{"compound": "Al1 Ga1 La1 Pt2", "space_group": "P4/nmm", "method": "DFT (r2SCAN)", "Im ε_inter at ħω = 0.5 eV": 69, "Im ε_inter at ħω = 0.75 eV": 44, "Im ε_inter at ħω = 1 eV": 34, "Im ε_inter at ħω = 1.25 eV": 25, "Im ε_inter at ħω = 1.5 eV": 17, "Im ε_inter at ħω = 2 eV": 12}